Simulation summary

[SOGGA11] GaBr₂ (space group #12), 1.5 GPa: onset of strong absorption (10 per μm) = 3.387 eV, reflectance at 589 nm = 14.12 %, refractive index at 589 nm = 2.204, extinction coefficient at 589 nm = 0.000, refractive index at 193 nm = 2.089, extinction coefficient at 193 nm = 1.072
[DFT (r2SCAN)] ordered In₀.₅Sc₀.₅BN₂ (space group #156), in the InAlB₂N₄ lattice: onset of strong absorption (10 per μm) = 3.331 eV, reflectance at 589 nm = 20.90 %, refractive index at 589 nm = 2.678, extinction coefficient at 589 nm = 0.122, refractive index at 193 nm = 2.471, extinction coefficient at 193 nm = 1.092
[hybrid DFT (HSE06)] Na₂Li₂TiS₂O₂ (space group #12), 4 GPa: onset of strong absorption (10 per μm) = 2.676 eV, reflectance at 589 nm = 21.94 %, refractive index at 589 nm = 2.734, extinction coefficient at 589 nm = 0.262, refractive index at 193 nm = 1.844, extinction coefficient at 193 nm = 0.756
[HSE06+D3] N (space group #20), 2 GPa: onset of strong absorption (10 per μm) = 9.940 eV, reflectance at 589 nm = 3.108 %, refractive index at 589 nm = 1.428, extinction coefficient at 589 nm = 0.000, refractive index at 193 nm = 1.522, extinction coefficient at 193 nm = 0.000 [lab value: N2 (solid) at ambient pressure: refractive index = 1.22 (4 K)]
[hybrid DFT (HSE06)] CaCrO₄ (space group #74): onset of strong absorption (10 per μm) = 4.097 eV, reflectance at 589 nm = 13.04 %, refractive index at 589 nm = 2.131, extinction coefficient at 589 nm = 0.000, refractive index at 193 nm = 2.143, extinction coefficient at 193 nm = 1.111
[DFT (PBEsol)] Sr₄PbSnS₆ (space group #12): onset of strong absorption (10 per μm) = 1.861 eV, refractive index at 193 nm = 1.557, extinction coefficient at 193 nm = 1.481
[DFT (PBEsol)] Rb2Ag2HfSe4 (space group C222): onset of strong absorption (10 per μm) = 2.739 eV, reflectance at 589 nm = 23.16 %, refractive index at 589 nm = 2.851, extinction coefficient at 589 nm = 0.110, refractive index at 193 nm = 1.986, extinction coefficient at 193 nm = 1.461
[hybrid DFT (HSE06)] CuCNO (space group #186): onset of strong absorption (10 per μm) = 4.884 eV, reflectance at 589 nm = 10.10 %, refractive index at 589 nm = 1.932, extinction coefficient at 589 nm = 0.000, refractive index at 193 nm = 1.712, extinction coefficient at 193 nm = 0.951